Calculated properties

We ran r2SCAN on self-trapped holes (a peroxide at charge +2) in amorphous Ga-Zn oxide (Ga:Zn = 1:1) (on atoms within a few Å of an O site at the top of the valence band, originally bonded to Ga at 1.99 Å, Zn at 2.00 Å, Zn at 2.04 Å, Ga at 2.05 Å) (remark: a learned potential made the glass; not checked against measurements, and a related check on crystals missed; one site in one model; the holes would rather be in the valence band) and found that its (2+/0) transition level below the conduction band is 1.72 eV and its (2+/0) transition level above the valence band is -0.11 eV.
We ran DD-RSH-CAM on an iron interstitial defect (Fe_i) in 2H-MoS2 (remark: a lower state may be missing; less sure for a partly filled d or f shell; a charge may not be stable; this method missed its lab check) and found that its (2+/−) transition level below the conduction band is 0.11 eV.
When interstitial O in amorphous In-Ga-Zn oxide (In:Ga:Zn = 1:1:2) (at a site where it rests at charge 0 as a peroxide ion, with O bonded to Ga at 1.93 Å, Zn at 2.04 Å, and O bonded to Ga at 1.89 Å, Zn at 1.97 Å) is calculated with HSE06 (remark: a learned potential made the glass; not checked against measurements, and a related check on crystals missed; the RPA puts such levels lower in energy; one site in one model; includes a lasting rearrangement of the glass), the (0/2−) transition level below the conduction band is 1.37 eV.
We ran HSE06 (relaxed in HSE06) on V_O containing one H in amorphous In_3W_1Zn_2O_x (mean across sites) (remark: a learned potential made the glass; not checked against measurements; the RPA puts such levels lower in energy; single trapped electrons weren't searched, and may be lower in hybrids; at some sites another trap is over 1 eV lower) and found that its (+/−) transition level below the conduction band is -0.12 eV and its energy of the conduction band minimum relative to the (+1/-1) transition level, after any downhill hop at each charge is -0.32 eV.
We ran r2SCAN on interstitial O in amorphous In-Ga-Zn oxide (In:Ga:Zn = 2:1:2) (at a site where it rests at charge 0 as a peroxide ion, with O bonded to Zn at 1.99 Å, Zn at 2.05 Å, and O bonded to Ga at 2.10 Å, In at 2.24 Å, Zn at 2.25 Å) (remark: a learned potential made the glass; not checked against measurements, and a related check on crystals missed; the RPA puts such levels lower in energy; one site in one model) and found that its (0/2−) transition level below the conduction band is 0.65 eV.
When interstitial molecular O2 in amorphous gallium zinc oxide (Ga:Zn = 2:1) (void-adjacent site where it sits as triplet O2 in charge state 0, neither O bonded to a metal) is calculated with r2SCAN (remark: a learned potential made the glass; not checked against measurements, and a related check on crystals missed; one site in one model), the (0/2−) transition level below the conduction band is 0.38 eV and the (0/−) acceptor level below the conduction band is 0.23 eV.
When oxygen vacancy in amorphous mixed In–Ga oxide, metal ratio In:Ga = 2:1 (6-site average, 1 In + 2 Ga around O) is calculated with HSE06 (remark: a learned potential made the glass; not checked against measurements; the RPA puts such levels lower in energy; some of its traps are shallow in r2SCAN, and may ionise in a larger cell; leaves out sites that trap nothing; at some sites another trap is over 1 eV lower), the depth of the +2/0 charge-transition level below the conduction-band minimum, same site for both charge states is -0.43 eV.
When F_O in amorphous In-Ga-Zn-O (In:Ga:Zn = 1:4:1) (on a fourfold-coordinated O site with Ga (1.82, 2.03, 2.18 Å) and In (2.34 Å) neighbors in the pristine host) is calculated with r2SCAN (remark: a learned potential made the glass; not checked against measurements; one site in one model), the (+/−) transition level below the conduction band is -0.41 eV.
When H on Se's site in free-standing monolayer 1T-PtSe2 is calculated with r2SCAN+rVV10 (remark: such values missed their lab check), the (0/−) acceptor level below the conduction band is 0.38 eV.
When O_i defect in amorphous Ga-Zn oxide, cation ratio Ga:Zn = 1:5 (at a site where it relaxes in charge state 0 to a peroxide ion, with O–Zn bonds of 2.02, 2.03 and 2.10 Å on one O and 1.96 and 2.16 Å on the other) is calculated with HISS (remark: a learned potential made the glass; not checked against measurements, and a related check on crystals missed; a single hole may be bound too weakly; one site in one model; a lower form exists; includes a lasting rearrangement of the glass), the (−/2−) double acceptor level below the conduction band is 1.99 eV and the (−/2−) double acceptor level above the valence band is 1.38 eV.
We ran DD-PBE0 on V_O in a-InGaZnO4 (mean across sites) (remark: a learned potential made the glass; not checked against measurements; some of its traps are shallow in r2SCAN, and may ionise in a larger cell) and found that its (2+/0) transition level below the conduction band is 0.24 eV and its energy of the conduction band minimum relative to the (+2/0) transition level, after any downhill hop at each charge is 0.13 eV.
We ran HISS on H interstitial in amorphous In-Ga-Mg-O (In:Ga:Mg = 1:1:1) (mean across sites) (remark: a learned potential made the glass; not checked against measurements) and found that its E_c − E(+1/-1) (q = -1: hydride only) is -0.19 eV.
We ran HSE06 (relaxed in HSE06) on oxygen vacancy in amorphous In–Ga–Zn–O (In:Ga:Zn = 1:2:1) (mean across sites) (remark: a learned potential made the glass; not checked against measurements; the RPA puts such levels lower in energy) and found that its (2+/0) transition level below the conduction band is 0.16 eV and its energy of the conduction band minimum relative to the (+2/0) transition level, after any downhill hop at each charge is -0.15 eV.
We ran DD-PBE0 on H_i defect in amorphous In-Sn oxide, cation ratio In:Sn = 5:1 (mean value over samples) (remark: a learned potential made the glass; not checked against measurements; some of its traps are shallow in r2SCAN, and may ionise in a larger cell) and found that its trap depth below E_C of the (+1/-1) level, with the energetically preferred site taken for each charge is -0.83 eV.
When O_i defect in amorphous In-Zn oxide, cation ratio In:Zn = 5:1 (at a site where it rests at charge 0 as a peroxide ion, with O bonded to Zn at 1.98 Å, Zn at 2.05 Å, In at 2.22 Å, and O bonded to Zn at 2.01 Å, In at 2.42 Å, In at 2.44 Å) is calculated with r2SCAN (remark: a learned potential made the glass; not checked against measurements, and a related check on crystals missed; the RPA puts such levels lower in energy; one site in one model; includes a lasting rearrangement of the glass), the (0/2−) transition level below the conduction band is 0.44 eV.
We ran DD-PBE0 on interstitial H in amorphous Sn-Zn oxide (Sn:Zn = 1:2) (154-atom sample no. 3) (remark: a learned potential made the glass; not checked against measurements) and found that its depth of the (+1/-1) level below the conduction band edge with each charge state at its most stable site and only the hydride counted at -1 is -0.41 eV and its trap depth below E_C of the (+1/-1) level, with the energetically preferred site taken for each charge is 0.12 eV.